First-principles data

compound	system	method	remark	core-level Ga 2p binding-energy shift (relative to its element's mean in the defect-free film) [eV]
amorphous InGaZnO4	Ga atom (with a share of the trapped electrons; neighbours O at 1.92, 1.93 and 1.96 Å; nearest metal Zn at 2.49 Å; 1.6 Å from the defect) at an O vacancy holding one H (charge -1; as H on metal; the missing O was bonded to 2 Ga and 1 Zn; nearest metals Ga at 1.6 Å, Zn at 1.6 Å, Ga at 1.9 Å, Zn at 3.6 Å and Ga at 3.8 Å)	r2SCAN ΔSCF	not checked against measurements; a learned potential made the glass; metals trap two of the electrons, and in HSE06 such forms are almost never as stable as charge +1; includes a lasting rearrangement of the glass; without the cell's charged background, about 0.2 eV higher per unit of positive charge	-0.44